Simulation summary

Crystal, Space group, Functional, VB1–VB2 splitting [eV]
C10H14O4Pd, No. 14, r2SCAN+rVV10, 0.00
PbMoO3(SeO3), No. 2, r²SCAN, 0.06
BaHg2F6, P-31m, r²SCAN, 0.05
C16H15IN2, No. 2, r2SCAN+rVV10, 0.00
bismuth metaphosphate (BiP3O9), No. 14, r²SCAN, 0.00
elpasolite CLLC, No. 225, r2SCAN+rVV10, 0.00
TlSrTaS4 (thallium strontium tantalum sulfide), No. 11, r2SCAN+rVV10, 0.03
Rb3TbHo2O6 (rubidium terbium holmium oxide), No. 12, r²SCAN, 0.00
Sr2ZnSbP, P21/m, r2SCAN+rVV10, 0.51
SrInSe2 (strontium indium selenide), No. 1, r2SCAN+rVV10, 0.46
CsKO (cesium potassium oxide), No. 160, r2SCAN+rVV10, 0.09
YAgO3, Pbcm, r²SCAN, 0.00
intermetallic HfZr2Au4Sn4, No. 121, r²SCAN, 0.38
Li4Tm3YSe8 (lithium thulium yttrium selenide), No. 166, r²SCAN, 0.00
Rb2LiCaCl5 (rubidium lithium calcium chloride), No. 36, r2SCAN+rVV10, 0.00
rock-salt thallium iodide, -, r2SCAN+rVV10, 1.26
C5H4BaN2O5, No. 2, r2SCAN+rVV10, 0.00
Sr3In(BO3)3, No. 148, r²SCAN, 0.00
Cs2IrAgH6 (cesium iridium silver hydride), No. 164, r²SCAN, 0.00
C30H22N2, No. 2, r2SCAN+rVV10, 0.80
bismuth magnesium titanate (Bi2MgTiO6), No. 99, r²SCAN, 0.00
C15H17BrN2O4, No. 4, r2SCAN+rVV10, 0.00
BaAgAuGeS4, No. 5, r2SCAN+rVV10, 1.56
K4Er3ScO8, R-3m, r²SCAN, 0.00